[HSE06 on r2SCAN geometries] amorphous In-Zn oxide (In:Zn = 1:2), Zn atom (bonded to 4 O; 3.44 Å from the defect) at an O vacancy with one H 2.4 Å away (charge -1; as H on metal; the missing O was bonded to 2 In and 2 Zn; the metals nearest to the vacant site are In at 1.8 Å, Zn at 2.2 Å, In at 2.4 Å, Zn at 2.4 Å and Zn at 3.5 Å) (remark: such values missed their lab check; a learned potential made the glass; it may ionize in a larger cell; metals trap two of the electrons, and in HSE06 such forms are almost never as stable as charge +1): ⁶⁷Zn quadrupolar coupling constant C_Q = 16.2 MHz
[HSE06 on r2SCAN geometries] amorphous gallium zinc oxide with an atomic Ga:Zn ratio of 1:5, Zn atom (bonded to 4 O at 1.93 to 2.15 Å), defect-free, quenched sample 4 (remark: such values missed their lab check; a learned potential made the glass): ⁶⁷Zn quadrupolar coupling constant C_Q = -21.3 MHz